{"formula": "Pt3B", "sg": "#182", "case": "(10-10) face", "xc": "DFT-r2SCAN", "surface energy γ [J/m²]": 1.6}
{"formula": "Sr2CuGeSi2", "sg": "#69", "case": "(110) face", "xc": "DFT-PBEsol", "surface energy γ [J/m²]": 1.0}
{"formula": "In3PS3", "sg": "#31", "case": "(010) face", "xc": "r2SCAN+rVV10", "surface energy γ [J/m²]": 0.7}
{"formula": "Th3P4-type La3Te4", "case": "(321) face", "xc": "DFT-r2SCAN", "surface energy γ [J/m²]": 0.5}